Calculated properties

crystal, symmetry, method, ΔE_f [eV atom⁻¹]
As4In2SiZn, "I-42m, no. 121", DFT (r2SCAN), -0.31
AlGa2PSe3, "Cm, no. 8", r²SCAN+rVV10, -0.72
O4SiV2, "Fd-3m, no. 227", hybrid DFT (HSE06), -2.72
Br6Cs2TlY, "Fm-3m, no. 225", r²SCAN+rVV10, -1.88
Ti10Ga3Sb3, Fmm2, DFT (r2SCAN), -0.59
In2MgN2, "R-3m, no. 166", DFT (r2SCAN), -0.35
Cs2HgTe, Fm-3m, r²SCAN+rVV10, -0.94
F4Si, "F-43m, no. 216", DFT (r2SCAN), -3.33